Calculated properties

Formula	System	Functional	Remark	Core-level O 1s binding-energy shift (relative to O bonded to C and Ti in gaseous Ti(OiPr)4) [eV]	Initial-state part of the O 1s shift (relative to O bonded to C and Ti in gaseous Ti(OiPr)4) [eV]	Final-state (screening) part of the O 1s shift (relative to O bonded to C and Ti in gaseous Ti(OiPr)4) [eV]
hydroxylated monoclinic HfO2(-111) surface (2.3 terminal OH/nm², 2.3 bridging OH/nm²)	O atom (in C6H15O3Ti; bonded to C and Ti, and to Hf of the surface) of the adsorbed product of the step O-Ti(OiPr)3* + H2O → O-Ti(OH)(OiPr)2* + iPrOH (earlier: Ti(OiPr)4 binds at O-H and loses OiPr as iPrOH), coverage 0.76 × 10¹⁴ cm⁻²	r2SCAN ΔSCF on r2SCAN+rVV10 geometries	not checked against measurements; the product may have lower forms	0.17	1.16	-0.99